Simulation summary

According to r²SCAN, TaZn8 in I4/mmm has a bare plasma frequency ω_pl of 4.70 eV, a root mean square (RMS) electron velocity on the Fermi surface of 5.53 ×10⁵ m/s, a ρ_0λ product of 13.5 ×10⁻¹⁶ Ω m², a minimum plasma energy ħω_p of 4.63 eV, a highest plasma frequency ω_p in any direction of 4.85 eV and a figure of merit ρλ along the optimal transport axis of 13.3 ×10⁻¹⁶ Ω m².

According to r²SCAN, ScAgZn14 in Amm2 has a bare plasma frequency ω_pl of 5.29 eV, a root mean square (RMS) electron velocity on the Fermi surface of 7.24 ×10⁵ m/s, a ρ_0λ product of 14.0 ×10⁻¹⁶ Ω m², a minimum plasma energy ħω_p of 4.85 eV, a highest plasma frequency ω_p in any direction of 5.60 eV and a figure of merit ρλ along the optimal transport axis of 13.3 ×10⁻¹⁶ Ω m².

At the r2SCAN+rVV10 level, Ag3Sc3TiTe8 in R-3m shows a bare plasma frequency ω_pl of 0.49 eV, a root mean square (RMS) electron velocity on the Fermi surface of 2.33 ×10⁵ m/s, a ρ_0λ product of 559 ×10⁻¹⁶ Ω m², a minimum plasma energy ħω_p of 0.29 eV, a highest plasma frequency ω_p in any direction of 0.57 eV and a figure of merit ρλ along the optimal transport axis of 455 ×10⁻¹⁶ Ω m².

At the r²SCAN level, ScMnRhSi2 in I-4m2 shows a bare plasma frequency ω_pl of 2.49 eV, a root mean square (RMS) electron velocity on the Fermi surface of 3.31 ×10⁵ m/s, a ρ_0λ product of 28.0 ×10⁻¹⁶ Ω m², a minimum plasma energy ħω_p of 2.38 eV, a highest plasma frequency ω_p in any direction of 2.69 eV and a figure of merit ρλ along the optimal transport axis of 23.0 ×10⁻¹⁶ Ω m².

According to r²SCAN, AgAu2Zn3 in Cmmm has a bare plasma frequency ω_pl of 8.08 eV, a root mean square (RMS) electron velocity on the Fermi surface of 13.3 ×10⁵ m/s, a ρ_0λ product of 10.5 ×10⁻¹⁶ Ω m², a minimum plasma energy ħω_p of 7.49 eV, a highest plasma frequency ω_p in any direction of 8.62 eV and a figure of merit ρλ along the optimal transport axis of 9.45 ×10⁻¹⁶ Ω m².

According to r²SCAN, ordered CaIn1.5Ga0.5 in Pmm2 has a bare plasma frequency ω_pl of 5.60 eV, a root mean square (RMS) electron velocity on the Fermi surface of 8.52 ×10⁵ m/s, a ρ_0λ product of 13.9 ×10⁻¹⁶ Ω m², a minimum plasma energy ħω_p of 4.75 eV, a highest plasma frequency ω_p in any direction of 6.81 eV and a figure of merit ρλ along the optimal transport axis of 9.81 ×10⁻¹⁶ Ω m².

According to r²SCAN, Fe2Co5Ge in Pbam has a bare plasma frequency ω_pl of 4.61 eV, a root mean square (RMS) electron velocity on the Fermi surface of 4.06 ×10⁵ m/s, a ρ_0λ product of 12.4 ×10⁻¹⁶ Ω m², a minimum plasma energy ħω_p of 4.32 eV, a highest plasma frequency ω_p in any direction of 4.94 eV and a figure of merit ρλ along the optimal transport axis of 10.8 ×10⁻¹⁶ Ω m².

According to r2SCAN+rVV10, BiCrS2 in P21/m has a bare plasma frequency ω_pl of 4.84 eV, a root mean square (RMS) electron velocity on the Fermi surface of 12.3 ×10⁵ m/s, a ρ_0λ product of 26.1 ×10⁻¹⁶ Ω m², a minimum plasma energy ħω_p of 0.98 eV, a highest plasma frequency ω_p in any direction of 5.99 eV and a figure of merit ρλ along the optimal transport axis of 16.8 ×10⁻¹⁶ Ω m².

At the r²SCAN level, Y2Pt4Al3 in Cmce shows a bare plasma frequency ω_pl of 3.24 eV, a root mean square (RMS) electron velocity on the Fermi surface of 3.89 ×10⁵ m/s, a ρ_0λ product of 19.7 ×10⁻¹⁶ Ω m², a minimum plasma energy ħω_p of 3.08 eV, a highest plasma frequency ω_p in any direction of 3.43 eV and a figure of merit ρλ along the optimal transport axis of 18.3 ×10⁻¹⁶ Ω m².

At the r²SCAN level, ZnCrSnS4 in Imma shows a bare plasma frequency ω_pl of 2.45 eV, a root mean square (RMS) electron velocity on the Fermi surface of 3.38 ×10⁵ m/s, a ρ_0λ product of 30.9 ×10⁻¹⁶ Ω m², a minimum plasma energy ħω_p of 2.24 eV, a highest plasma frequency ω_p in any direction of 2.82 eV and a figure of merit ρλ along the optimal transport axis of 27.3 ×10⁻¹⁶ Ω m².

At the r²SCAN level, La3Ag9Au2 in Immm shows a bare plasma frequency ω_pl of 3.41 eV, a root mean square (RMS) electron velocity on the Fermi surface of 4.43 ×10⁵ m/s, a ρ_0λ product of 20.4 ×10⁻¹⁶ Ω m², a minimum plasma energy ħω_p of 2.79 eV, a highest plasma frequency ω_p in any direction of 4.24 eV and a figure of merit ρλ along the optimal transport axis of 13.8 ×10⁻¹⁶ Ω m².

At the r²SCAN level, Ni7Zn2Ga3 in Fmmm shows a bare plasma frequency ω_pl of 4.84 eV, a root mean square (RMS) electron velocity on the Fermi surface of 5.12 ×10⁵ m/s, a ρ_0λ product of 11.4 ×10⁻¹⁶ Ω m², a minimum plasma energy ħω_p of 3.66 eV, a highest plasma frequency ω_p in any direction of 6.24 eV and a figure of merit ρλ along the optimal transport axis of 7.38 ×10⁻¹⁶ Ω m².

At the r²SCAN level, Ca2CoIr3Ga4 in P-4m2 shows a bare plasma frequency ω_pl of 2.95 eV, a root mean square (RMS) electron velocity on the Fermi surface of 3.52 ×10⁵ m/s, a ρ_0λ product of 21.6 ×10⁻¹⁶ Ω m², a minimum plasma energy ħω_p of 1.99 eV, a highest plasma frequency ω_p in any direction of 3.32 eV and a figure of merit ρλ along the optimal transport axis of 17.3 ×10⁻¹⁶ Ω m².

According to r2SCAN+rVV10, Y6SnAs2Se3 in C2/m has a bare plasma frequency ω_pl of 3.88 eV, a root mean square (RMS) electron velocity on the Fermi surface of 7.12 ×10⁵ m/s, a ρ_0λ product of 23.9 ×10⁻¹⁶ Ω m², a minimum plasma energy ħω_p of 3.71 eV, a highest plasma frequency ω_p in any direction of 3.96 eV and a figure of merit ρλ along the optimal transport axis of 22.2 ×10⁻¹⁶ Ω m².

According to r²SCAN, Ca3Pd7As4 in C2/m has a bare plasma frequency ω_pl of 2.65 eV, a root mean square (RMS) electron velocity on the Fermi surface of 3.27 ×10⁵ m/s, a ρ_0λ product of 25.1 ×10⁻¹⁶ Ω m², a minimum plasma energy ħω_p of 2.12 eV, a highest plasma frequency ω_p in any direction of 3.30 eV and a figure of merit ρλ along the optimal transport axis of 16.1 ×10⁻¹⁶ Ω m².

At the r²SCAN level, Mg6Pd5Pt in Cmmm shows a bare plasma frequency ω_pl of 6.40 eV, a root mean square (RMS) electron velocity on the Fermi surface of 9.13 ×10⁵ m/s, a ρ_0λ product of 11.7 ×10⁻¹⁶ Ω m², a minimum plasma energy ħω_p of 5.12 eV, a highest plasma frequency ω_p in any direction of 7.04 eV and a figure of merit ρλ along the optimal transport axis of 9.55 ×10⁻¹⁶ Ω m².

According to r²SCAN, Au8InGe2 in C2/m has a bare plasma frequency ω_pl of 5.03 eV, a root mean square (RMS) electron velocity on the Fermi surface of 7.98 ×10⁵ m/s, a ρ_0λ product of 16.5 ×10⁻¹⁶ Ω m², a minimum plasma energy ħω_p of 4.80 eV, a highest plasma frequency ω_p in any direction of 5.21 eV and a figure of merit ρλ along the optimal transport axis of 15.5 ×10⁻¹⁶ Ω m².

According to r²SCAN, NdFeGe2 in P-1 has a bare plasma frequency ω_pl of 2.06 eV, a root mean square (RMS) electron velocity on the Fermi surface of 2.75 ×10⁵ m/s, a ρ_0λ product of 35.3 ×10⁻¹⁶ Ω m², a minimum plasma energy ħω_p of 1.69 eV, a highest plasma frequency ω_p in any direction of 2.37 eV and a figure of merit ρλ along the optimal transport axis of 27.9 ×10⁻¹⁶ Ω m².

At the r²SCAN level, Zr3Pd3ZnIn2 in Amm2 shows a bare plasma frequency ω_pl of 2.71 eV, a root mean square (RMS) electron velocity on the Fermi surface of 3.89 ×10⁵ m/s, a ρ_0λ product of 27.9 ×10⁻¹⁶ Ω m², a minimum plasma energy ħω_p of 1.14 eV, a highest plasma frequency ω_p in any direction of 4.33 eV and a figure of merit ρλ along the optimal transport axis of 11.6 ×10⁻¹⁶ Ω m².

According to r²SCAN, Ti2Pd3Au6 in C2/m has a bare plasma frequency ω_pl of 2.92 eV, a root mean square (RMS) electron velocity on the Fermi surface of 3.49 ×10⁵ m/s, a ρ_0λ product of 21.3 ×10⁻¹⁶ Ω m², a minimum plasma energy ħω_p of 2.53 eV, a highest plasma frequency ω_p in any direction of 3.21 eV and a figure of merit ρλ along the optimal transport axis of 18.4 ×10⁻¹⁶ Ω m².

According to r²SCAN, Sc2Mg2Au3 in R-3m has a bare plasma frequency ω_pl of 3.35 eV, a root mean square (RMS) electron velocity on the Fermi surface of 3.86 ×10⁵ m/s, a ρ_0λ product of 18.0 ×10⁻¹⁶ Ω m², a minimum plasma energy ħω_p of 3.24 eV, a highest plasma frequency ω_p in any direction of 3.40 eV and a figure of merit ρλ along the optimal transport axis of 17.8 ×10⁻¹⁶ Ω m².

According to r²SCAN, ScTi2V in P4/mmm has a bare plasma frequency ω_pl of 2.90 eV, a root mean square (RMS) electron velocity on the Fermi surface of 2.78 ×10⁵ m/s, a ρ_0λ product of 17.0 ×10⁻¹⁶ Ω m², a minimum plasma energy ħω_p of 2.80 eV, a highest plasma frequency ω_p in any direction of 2.96 eV and a figure of merit ρλ along the optimal transport axis of 16.0 ×10⁻¹⁶ Ω m².

At the r²SCAN level, MgAgAu4Zn2 in R-3m shows a bare plasma frequency ω_pl of 7.89 eV, a root mean square (RMS) electron velocity on the Fermi surface of 12.2 ×10⁵ m/s, a ρ_0λ product of 10.1 ×10⁻¹⁶ Ω m², a minimum plasma energy ħω_p of 6.94 eV, a highest plasma frequency ω_p in any direction of 8.33 eV and a figure of merit ρλ along the optimal transport axis of 9.33 ×10⁻¹⁶ Ω m².

According to r²SCAN, Hf2PtP2 in P63/mmc has a bare plasma frequency ω_pl of 2.82 eV, a root mean square (RMS) electron velocity on the Fermi surface of 4.98 ×10⁵ m/s, a ρ_0λ product of 36.0 ×10⁻¹⁶ Ω m², a minimum plasma energy ħω_p of 2.70 eV, a highest plasma frequency ω_p in any direction of 2.87 eV and a figure of merit ρλ along the optimal transport axis of 34.2 ×10⁻¹⁶ Ω m².

At the r²SCAN level, La4CoCu3 in Pmm2 shows a bare plasma frequency ω_pl of 2.52 eV, a root mean square (RMS) electron velocity on the Fermi surface of 2.70 ×10⁵ m/s, a ρ_0λ product of 23.0 ×10⁻¹⁶ Ω m², a minimum plasma energy ħω_p of 2.22 eV, a highest plasma frequency ω_p in any direction of 2.74 eV and a figure of merit ρλ along the optimal transport axis of 19.8 ×10⁻¹⁶ Ω m².

According to r²SCAN, Hf2Cu2Sn in P4/mbm has a bare plasma frequency ω_pl of 2.35 eV, a root mean square (RMS) electron velocity on the Fermi surface of 3.72 ×10⁵ m/s, a ρ_0λ product of 36.6 ×10⁻¹⁶ Ω m², a minimum plasma energy ħω_p of 2.16 eV, a highest plasma frequency ω_p in any direction of 2.68 eV and a figure of merit ρλ along the optimal transport axis of 28.5 ×10⁻¹⁶ Ω m².

At the r²SCAN level, MgZr2Sn in P4/mmm shows a bare plasma frequency ω_pl of 4.62 eV, a root mean square (RMS) electron velocity on the Fermi surface of 4.63 ×10⁵ m/s, a ρ_0λ product of 11.6 ×10⁻¹⁶ Ω m², a minimum plasma energy ħω_p of 4.03 eV, a highest plasma frequency ω_p in any direction of 4.89 eV and a figure of merit ρλ along the optimal transport axis of 11.0 ×10⁻¹⁶ Ω m².

According to r²SCAN, Y2PdS in Cmcm has a bare plasma frequency ω_pl of 3.63 eV, a root mean square (RMS) electron velocity on the Fermi surface of 5.06 ×10⁵ m/s, a ρ_0λ product of 20.5 ×10⁻¹⁶ Ω m², a minimum plasma energy ħω_p of 1.71 eV, a highest plasma frequency ω_p in any direction of 4.30 eV and a figure of merit ρλ along the optimal transport axis of 14.8 ×10⁻¹⁶ Ω m².

At the r²SCAN level, V4Mo2Ru3 in P-3m1 shows a bare plasma frequency ω_pl of 4.74 eV, a root mean square (RMS) electron velocity on the Fermi surface of 3.30 ×10⁵ m/s, a ρ_0λ product of 8.11 ×10⁻¹⁶ Ω m², a minimum plasma energy ħω_p of 4.39 eV, a highest plasma frequency ω_p in any direction of 5.37 eV and a figure of merit ρλ along the optimal transport axis of 7.52 ×10⁻¹⁶ Ω m².

According to r²SCAN, Ti5MoNi4 in P4/mmm has a bare plasma frequency ω_pl of 3.12 eV, a root mean square (RMS) electron velocity on the Fermi surface of 2.44 ×10⁵ m/s, a ρ_0λ product of 13.5 ×10⁻¹⁶ Ω m², a minimum plasma energy ħω_p of 2.63 eV, a highest plasma frequency ω_p in any direction of 3.34 eV and a figure of merit ρλ along the optimal transport axis of 11.6 ×10⁻¹⁶ Ω m².

According to r²SCAN, Y2W2C3 in C2/m has a bare plasma frequency ω_pl of 3.11 eV, a root mean square (RMS) electron velocity on the Fermi surface of 5.12 ×10⁵ m/s, a ρ_0λ product of 27.2 ×10⁻¹⁶ Ω m², a minimum plasma energy ħω_p of 2.38 eV, a highest plasma frequency ω_p in any direction of 3.54 eV and a figure of merit ρλ along the optimal transport axis of 20.8 ×10⁻¹⁶ Ω m².

At the r2SCAN+rVV10 level, NiAu2Sb6 in P-31m shows a bare plasma frequency ω_pl of 4.65 eV, a root mean square (RMS) electron velocity on the Fermi surface of 7.31 ×10⁵ m/s, a ρ_0λ product of 17.6 ×10⁻¹⁶ Ω m², a minimum plasma energy ħω_p of 4.34 eV, a highest plasma frequency ω_p in any direction of 4.79 eV and a figure of merit ρλ along the optimal transport axis of 16.5 ×10⁻¹⁶ Ω m².